Calculated properties

| crystal | symmetry | method | result |
|---|---|---|---|
| orthorhombic Ti3Mo3Ga2 | Pmm2 | DFT (r2SCAN) | per-atom electron population of the occupied Ga(4p) states 2.5; E_F-referenced center of mass of the occupied Ga 4p partial DOS -2.79 eV |
| monoclinic Sr2AgAu3 | Cm | DFT (r2SCAN) | per-atom electron population of the occupied Ag(4d) states 9.9; E_F-referenced center of mass of the occupied Ag 4d partial DOS -4.93 eV; per-atom electron population of the occupied Au(5d) states 9.8; E_F-referenced center of mass of the occupied Au 5d partial DOS -4.47 eV |
| tetragonal ZrPd4Zn5 | P4/mmm | DFT (r2SCAN) | per-atom electron population of the occupied Zr(4d) states 3.5; E_F-referenced center of mass of the occupied Zr 4d partial DOS -1.62 eV; per-atom electron population of the occupied Pd(4d) states 9.6; E_F-referenced center of mass of the occupied Pd 4d partial DOS -3.28 eV; per-atom electron population of the occupied Zn(3d) states 10; E_F-referenced center of mass of the occupied Zn 3d partial DOS -7.41 eV |
| BaSrRuO4 | I4mm | DFT (r2SCAN) | per-atom electron population of the occupied Ba(5p) states 5.8; E_F-referenced center of mass of the occupied Ba 5p partial DOS -11.97 eV; per-atom electron population of the occupied Ru(4d) states 5.9; E_F-referenced center of mass of the occupied Ru 4d partial DOS -3.89 eV; per-atom electron population of the occupied O(2p) states 5.1; E_F-referenced center of mass of the occupied O 2p partial DOS -3.69 eV |
| monoclinic K2CdBiH | P21/m | r2SCAN+rVV10 | per-atom electron population of the occupied Bi(6p) states 4.7; band center ε_6p − E_VBM of occupied Bi states -1.24 eV; per-atom electron population of the occupied H(1s) states 1.6; band center ε_1s − E_VBM of occupied H states -3.44 eV |
| HfNi4Cu | F-43m | DFT (r2SCAN) | per-atom electron population of the occupied Hf(5d) states 3.3; E_F-referenced center of mass of the occupied Hf 5d partial DOS -2.94 eV; per-atom electron population of the occupied Ni(3d) states 8.8; E_F-referenced center of mass of the occupied Ni 3d partial DOS -2.09 eV; per-atom electron population of the occupied Cu(3d) states 9.7; E_F-referenced center of mass of the occupied Cu 3d partial DOS -2.87 eV |
| orthorhombic Ta3Mo2B6 | Cmmm | DFT (r2SCAN) | per-atom electron population of the occupied Ta(5d) states 3.9; E_F-referenced center of mass of the occupied Ta 5d partial DOS -4.18 eV; per-atom electron population of the occupied Mo(4d) states 5.2; E_F-referenced center of mass of the occupied Mo 4d partial DOS -3.71 eV; per-atom electron population of the occupied B(2p) states 2.5; E_F-referenced center of mass of the occupied B 2p partial DOS -5.71 eV |
| monoclinic Ta2TeO8 | C2/m | DFT (r2SCAN) | per-atom electron population of the occupied Ta(5d) states 2.4; band center ε_5d − E_VBM of occupied Ta states -3.32 eV; per-atom electron population of the occupied Te(5s) states 0.6; band center ε_5s − E_VBM of occupied Te states -9.60 eV; per-atom electron population of the occupied Te(5p) states 1.1; band center ε_5p − E_VBM of occupied Te states -5.88 eV |